Computed values

compound; space group; functional; zz component of the Tl electric-field-gradient tensor in its principal axis system [×10²¹ V/m²]; η_Q(Tl)
K3Tl2Br5; C2/m; r²SCAN+rVV10; -0.93; 0.43